Simulation summary

tetragonal Al5N4As in I-4m2 / HSE06 / density of states within about 0.2 eV of the Fermi level 0.087 states/eV per atom
orthorhombic V6AlGe in Amm2 / PBEsol / formation energy -0.2 eV/atom
tetragonal Zr4AlSn in I422 / rev-vdW-DF2 (remark: doubtful: it includes the strain energy of another functional's geometry) / formation energy -0.4 eV/atom
hexagonal MgCN2 in P63/mmc, at 1.5 GPa / PBEsol / volume 11 Å³/atom